Computed values

## In3Ca2Sr2Na3O10 [C2/m, monoclinic], interstitial H atom (H_i)
the study of a defect in HSE06 (with r²SCAN's lattice and size correction) results
HSE06 formation energy of H_i⁺ at the VBM (H2 gas reference): -1.66 eV

## Sn4Pd2CdCaO12 [Pmmm, orthorhombic], interstitial H atom (H_i)
the study of a defect in HSE06 (with r²SCAN+rVV10's lattice and size correction) results
HSE06 formation energy of H_i⁺ at the VBM (H2 gas reference): 0.79 eV

## Ag20Ge10OS20 [P-1, triclinic], interstitial H atom (H_i)
the study of a defect in HSE06 (with r²SCAN's lattice and size correction) results
HSE06 formation energy of H_i⁺ at the VBM (H2 gas reference): 0.37 eV

## CdHg5Li12Si6O24 [Pm, monoclinic], interstitial H atom (H_i)
the study of a defect in HSE06 (with r²SCAN's lattice and size correction) results
HSE06 formation energy of H_i⁺ at the VBM (H2 gas reference): -1.51 eV

## calcium lead oxide Ca3PbO [P6_3/mmc, hexagonal], interstitial H atom (H_i)
the study of a defect in HSE06 (with r²SCAN's lattice and size correction) results
HSE06 formation energy of H_i⁺ at the VBM (H2 gas reference): 1.29 eV

## In3CaSr2Na3O9 [C2, monoclinic], interstitial H atom (H_i)
the study of a defect in HSE06 (with r²SCAN's lattice and size correction) results
HSE06 formation energy of H_i⁺ at the VBM (H2 gas reference): -1.78 eV

## orthorhombic kappa-Ga2O3, interstitial H atom (H_i)
the study of a defect in HSE06 (with r²SCAN's lattice and size correction) results
HSE06 formation energy of H_i⁺ at the VBM (H2 gas reference): -2.71 eV

## HgLi2SiO4 [Pc, monoclinic], interstitial H atom (H_i)
the study of a defect in HSE06 (with r²SCAN's lattice and size correction) results
HSE06 formation energy of H_i⁺ at the VBM (H2 gas reference): -1.85 eV

## Al17O21N3 [Cm, monoclinic], interstitial H atom (H_i)
the study of a defect in HSE06 (with r²SCAN+rVV10's lattice and size correction) results
HSE06 formation energy of H_i⁺ at the VBM (H2 gas reference): -1.71 eV

## CaHg2Cd3F12 [Pmm2], interstitial H
the study of a defect in HSE06 (with r²SCAN+rVV10's lattice and size correction) results
HSE06 formation energy of H_i⁺ at the VBM (H2 gas reference): -2.36 eV

## potassium mercury cadmium fluoride K2HgCdF6 [P2_1/c, monoclinic], interstitial H atom (H_i)
the study of a defect in HSE06 (with r²SCAN+rVV10's lattice and size correction) results
HSE06 formation energy of H_i⁺ at the VBM (H2 gas reference): -2.09 eV